Calculated properties

1. Al4CrO5(OH)5 in No. 36: a switching path (energies and Berry phases in r2SCAN+rVV10) intrinsic coercive field 43.1 MV/cm
2. ZnIBr in No. 156: DFT-HSE06 calculated E_gap 0.90 eV